DFT results

Ti self-diffusion in bulk hcp Ti was studied in RPBE (remark: the same calculation in r2SCAN missed its lab check), where its energy required to form a Ti self-interstitial equals 2.61 eV.